Hf2Ni2AlAs (space group I-42d)
functional: HSE06 hybrid DFT
E_form: -0.80 eV atom⁻¹

rhombohedral K3TiCl6 (space group No. 148)
functional: HSE06 hybrid DFT
E_form: -2.04 eV atom⁻¹

tetragonal GdCo2B2C (space group No. 139)
functional: PET-OMat-S (machine-learned potential)
E_form: -0.45 eV atom⁻¹

1T-palladium diselenide
functional: PET-MAD-S 1.6 (machine-learned potential)
remark: doubtful: it includes the strain energy of another functional's geometry
E_form: -0.30 eV atom⁻¹

HfSn2S2Se4 (space group C2/m)
functional: rVV10
E_form: -0.65 eV atom⁻¹

orthorhombic Sc8C2Bi3Pb (space group No. 38)
functional: HSE06 hybrid DFT
E_form: -0.83 eV atom⁻¹

tetragonal CaY2Au3 (space group No. 123)
functional: r2SCAN meta-GGA
E_form: -0.90 eV atom⁻¹

tetragonal La2PdO2 (space group No. 139)
functional: GGA-PBEsol
E_form: -2.46 eV atom⁻¹

monoclinic Mo2VSe5Te (space group No. 8)
functional: r2SCAN+D3(BJ)
E_form: -0.68 eV atom⁻¹

monoclinic Cd2Hg2ZnS5 (space group No. 8)
functional: r2SCAN+SOC
remark: doubtful: it includes the strain energy of another functional's geometry
E_form: -0.62 eV atom⁻¹

monoclinic La3YAu4Ge4 (space group No. 12)
functional: PET-OMAD-S (machine-learned potential)
E_form: -0.91 eV atom⁻¹

rhombohedral Mg2SeTe (space group No. 166)
functional: DFT-LDA
E_form: -1.08 eV atom⁻¹

orthorhombic Sr3Ga4 (space group No. 71)
functional: GGA-PBEsol
E_form: -0.46 eV atom⁻¹

hexagonal Mn2IrN (space group No. 187)
functional: GGA-PBEsol
E_form: -0.41 eV atom⁻¹

zinc-blende InP (space group F-43m)
functional: r2SCAN meta-GGA
E_form: -0.38 eV atom⁻¹
measured: formation enthalpy -88.7 kJ/mol (298 K)

rhombohedral Mg2Zn5O7 (space group No. 166)
functional: GGA-PBEsol
E_form: -1.79 eV atom⁻¹

cubic Pt4Se3S (space group No. 221)
functional: SevenNet-l3i5 (machine-learned potential)
E_form: 0.06 eV atom⁻¹

cubic ZrAu2Al (space group No. 225)
functional: HSE06 hybrid DFT
remark: doubtful: it includes the strain energy of another functional's geometry
E_form: -0.58 eV atom⁻¹

monoclinic Pb3Sn3S4TeSe (space group No. 8)
functional: PET-OMAD-S (machine-learned potential)
E_form: -0.46 eV atom⁻¹

tetragonal Ti2TaRh3 (space group No. 123)
functional: HSE06 hybrid DFT
remark: doubtful: it includes the strain energy of another functional's geometry
E_form: -0.82 eV atom⁻¹

trigonal LaAgSeSO8 (space group No. 156)
functional: SevenNet-0 (machine-learned potential)
E_form: -1.52 eV atom⁻¹

tetragonal YCo2BGe (space group No. 107)
functional: GGA-PBEsol
E_form: -0.61 eV atom⁻¹

monoclinic Cd3MgZn2Se5Te (space group No. 8)
functional: PET-MAD-S 1.6+D3(BJ) (machine-learned potential)
E_form: -0.85 eV atom⁻¹

orthorhombic Pt2PdB (space group No. 63)
functional: HSE06 hybrid DFT
remark: doubtful: it includes the strain energy of another functional's geometry
E_form: -0.32 eV atom⁻¹